DFT results

1. Al4 N2 P1 Sb1 (P4̄m2, #115): LDA calculated band gap 0.00 eV
2. Mo1 Nb2 V1 (Fm3̄m, #225): HSE mean density of states in a window of roughly ±0.2 eV centred on EF 1.056 states/eV per atom, Fermi velocity averaged over the Fermi surface 5.737 10⁵ m/s, elastic stiffness c11 262.2 GPa, elastic stiffness c12 180.9 GPa, elastic stiffness c44 -39.35 GPa